We ran PBEsol on a 2D sheet of Hg2PBr (remark: doubtful) and found that its work function is 3.89 eV.

When PbSnBi2 [No. 160] (at 2 GPa) is calculated with LDA (remark: doubtful), the lattice constant c is 23.43 Å.